DFT results

With rev-vdW-DF2, we obtain for the band of the antisymmetric Si-N stretch of NH bonded to two Si (one mode per cell) at the reacting site after the step N-H* + SiH3(NiPr2) → N-SiH3* + HNiPr2 on β-Si3N4(0001) functionalized with NH2 at 6.0/nm² and NH at 6.0/nm² (cell area 1.5 nm²) (remark: not checked against measurements; the product may have lower forms) an infrared intensity (per cell, field normal to the surface) of 56 km/mol.
With GGA-PBEsol, we obtain for the band of the O-H stretch of OH bonded to Si (2 modes per cell) at the reacting site after the step Hf-O-H* + HfCl4 → Hf-O-HfCl3* + HCl (earlier: HfCl4 binds at O-H and loses Cl as HCl, then H2O replaces the grafted group's Cl with OH, releasing HCl (three times)) on α-cristobalite SiO2(101) with 4.9 single silanols per nm² (1.6 nm² cell) (remark: not checked against measurements; the product may have lower forms) an infrared intensity (per cell, field normal to the surface) of 14 km/mol.
With GGA-PBEsol, we obtain for the band of the Hf-O stretch of O bonded to three Hf (mixed with the antisymmetric Hf-O stretch of O bonded to three Hf; the lower in wavenumber of 2 such; one mode per cell) at the reacting site after the step O-H* + O-HfCl3* → (O)2HfCl2* + HCl (earlier: HfCl4 binds at O-H and loses Cl as HCl; one surface proton had also moved) on hydroxylated (001) surface of monoclinic HfO2 with 7.6 bridging OH groups per nm² (cell area 1.1 nm²) (remark: not checked against measurements; the product may have lower forms; less sure, as it couples to atoms that were held) an infrared intensity (per cell, field normal to the surface) of 0.2 km/mol.
Calculations on the band of the symmetric Ru-O stretch of O bonded to Al and three Ru (one mode per cell) at the reacting site after the step AlMe3 → AlMe2* + Me* on p(2×2)-O on Ru(0001) at a quarter monolayer in hcp hollows (cell area 1.0 nm²) with r2SCAN+rVV10 (remark: not checked against measurements; the product may have lower forms) yield an infrared intensity (per cell, field normal to the surface) of 0.7 km/mol.
Calculations on the band of the rock of GeH3 bonded to Si (mixed with the motion of the slab's own bonds; 4 modes per cell) at the reacting site after the step Ge2H6(g) → GeH3* + GeH3* (at two neighbouring top atoms (bare Si and bare Si)) on otherwise H-covered Si(111) (1.2 nm² cell) with GGA-PBEsol (remark: not checked against measurements; the product may have lower forms; less sure, as it couples to atoms that were held) yield an infrared intensity (per cell, field normal to the surface) of 0.0 km/mol.
With rev-vdW-DF2, we obtain for the band of the bend of OH bonded to two Al and Hf (the higher in wavenumber of 2 such; 2 modes per cell) at the reacting site after the step O-H* + HfBr4 → O-HfBr3* + HBr on (0001)-oriented α-Al2O3 with a hydroxylated surface (15.3 bridging OH sites/nm²) (cell area 1.4 nm²) (remark: not checked against measurements; the product may have lower forms) an infrared intensity (per cell, field normal to the surface) of 110 km/mol.
With GGA-PBEsol, we obtain for the band of the O-H stretch of weakly hydrogen-bonded OH bonded to two Zn (one mode per cell) at the reacting site after the step O-AlCl2* + H2O → O-AlCl(OH)* + HCl (earlier: AlCl3 monomer binds at O-H and loses Cl as HCl) on amorphous InGaZnO4 with a surface OH density of 6.9 nm⁻² (cell area 1.2 nm²) (remark: not checked against measurements; one small patch, and a learned potential made the glass; the product may have lower forms; rough, from few k-points) an infrared intensity (per cell, summed over both in-plane directions) of 370 km/mol.
With GGA-PBEsol, we obtain for the band of the rock of CH3 bonded to N (the 3rd highest in wavenumber of 4 such; one mode per cell) at the reacting site after the step SiMe3(NMe2) → SiMe3* + NMe2* on bare Ge(100), with buckled dimers (p(2×2)) (1.3 nm² cell) (remark: not checked against measurements; the product may have lower forms; rough, from few k-points) an infrared intensity (per cell, summed over both in-plane directions) of 5.5 km/mol.